Simulation summary

Task: estimate the DFT (r2SCAN) result for Y2Ru3IrGe4 (P-4m2, tetragonal).
Answer: field gradient Vzz (Ir) 7.11 ×10²¹ V/m², field gradient's asymmetry (Ir) 0.00, quadrupole coupling size (Ir) 140 MHz and highest NQR line (Ir) 70.2 MHz

Q: What does DFT (r2SCAN) give for YZr2Ir2In3 (Amm2)?
A: The field gradient Vzz (Ir) is 28.5 ×10²¹ V/m², the field gradient's asymmetry (Ir) is 0.13, the quadrupole coupling size (Ir) is 562 MHz and the highest NQR line (Ir) is 282 MHz.

Task: estimate the DFT (r2SCAN) result for MgIrSn (Pnma, orthorhombic).
Answer: field gradient Vzz (Ir) 8.59 ×10²¹ V/m² and field gradient's asymmetry (Ir) 0.53

Q: What does DFT (r2SCAN) give for Au6Zn8In (R-3, rhombohedral)?
A: The field gradient Vzz (Au) is -9.71 ×10²¹ V/m², the field gradient's asymmetry (Au) is 0.64, the quadrupole coupling size (Au) is 128 MHz and the highest NQR line (Au) is 68.4 MHz.